- AlInP2 [Cm]: r2SCAN-L (remark: doubtful: it includes the strain energy of another functional's geometry) excess enthalpy over a mechanical mixture of P63mc InP and P63mc AlP 21.01 meV/atom